Calculated properties

We ran r²SCAN on ordered Ba0.25Sr0.25Ca0.5I2 [Immm] and found that its average bond length from Ba to its 6 closest atoms is 3.414 Å. When ordered Ba0.5Sr2.5OS2 [Cm] is calculated with HSE, the average bond length from Ba to its 6 closest atoms is 2.957 Å and the average bond length from Sr to its 6 closest atoms is 2.904 Å. We ran r²SCAN on ordered Ba0.5Sr0.25Ca0.25S [Cmmm] and found that its average bond length from Ba to its 6 closest atoms is 3.094 Å. When Sr3CaBa2F6 [C2/m] is calculated with r²SCAN, the average bond length from Ba to its 6 closest atoms is 2.734 Å and the average bond length from Ca to its 6 closest atoms is 2.396 Å.